Calculated properties

When the gas-phase dissociation ZnCl(OMe)⁻ → ZnCl⁻ + OCH3 is calculated with ωB97M-V//ωB97X-D3(BJ) (remark: not checked against measurements), the dissociation energy at 0 K is 2.04 eV. When the gas-phase silylation SiH3Cl + SiH4 → Si2H6 + HCl is calculated with PBE0-D3(BJ)//ωB97X-D3(BJ) (remark: not checked against measurements), the enthalpy of reaction at 298 K is 77.9 kJ/mol.